Calculated properties

compound, symmetry, system, functional, remark, result, expt.
Ti₂Co₃Al, "R3̄m, #166", -, SevenNet-l3i5 (machine-learned potential), without LO-TO splitting, highest Γ-point phonon frequency 508 1/cm, -
V₃GeC, "Cmcm, #63", -, vdW-DF-C09, -, calculated E_g 0.0 eV, -
SrScPt2Ga2, P-3m1, -, hybrid DFT (HSE06), -, bulk modulus 84 GPa, -
Sc₅In₄Ge, "P4/mmm, #123", -3% equibiaxial strain in (110), DFT (PBEsol), -, V/N 20 Å³/atom, -
Au₂Ag₂Ga, "P4/mbm, #127", -1% strain applied along the [110] axis, DFT (PBEsol), doubtful, energy difference ΔE with respect to the unstrained lattice 0.635 meV/atom, -
Hf₆CN₂, "P3̄1m, #162", -0.5% equibiaxial strain in (101̄0), SevenNet-0 (machine-learned potential), -, V/N 16 Å³/atom, -
Mg₄Rh₂IrAu, "R3̄m, #166", -, DFT (LDA), -, density of electronic states g(E) within roughly 0.2 eV on either side of the Fermi level 0.384 states/eV per atom, -
dipotassium disulfide, "P6̄2m, #189", -, hybrid DFT (HSE06), -, calculated E_g 2.6 eV, -
HfTiV₂N₄, "Pmm2, #25", +0.8% strain applied along the [001] axis, DFT (r2SCAN), -, density of electronic states g(E) within roughly 0.2 eV on either side of the Fermi level 0.591 states/eV per atom; energy difference ΔE with respect to the unstrained lattice 0.794 meV/atom; uniaxial stress σ (positive in tension) 3.259 GPa, -
Ta₂W₃, "I4/mmm, #139", -, mBEEF, -, density of electronic states g(E) within roughly 0.2 eV on either side of the Fermi level 0.467 states/eV per atom, -
TiGeO₄, "Cm, #8", -, hybrid DFT (HSE06), -, calculated minimum direct band gap 4.523 eV, -
La₂SnBr₂, "R3̄m, #166", -, r2SCAN+D3(BJ), -, V/N 36 Å³/atom, -
RuIr2Co, Pmmm, spins 120° spiral, DFT (PBEsol), doubtful, density of electronic states g(E) within roughly 0.4 eV on either side of the Fermi level 1.191 states/eV per atom; largest on-site spin moment 0.068 Bohr magnetons; total energy relative to the calculation initialised with parallel magnetic moments 13.17 meV per Co atom, -
CsKCa2P2, P4mm, -, MVS, -, strong-absorption edge at α = 10 × 10⁴ cm⁻¹ 2.940 eV; reflectivity R(λ = 589 nm) 18.72 %; index of refraction at 589 nm 2.525; extinction coefficient k at 589 nm 0.000; index of refraction at 193 nm 1.014; extinction coefficient k at 193 nm 1.377, -
In₄Al₃N₇, "R3m, #160", lattice parameters set to Sc₄Al₃N₇ values, CAM-B3LYP+SOC, -, calculated minimum direct band gap 6.168 eV, -
Li3N, Cmcm, -, PET-OMAD-S (machine-learned potential), -, enthalpy of formation -0.4 eV per atom, Li3N (P6/mmm): formation enthalpy = -164 kJ/mol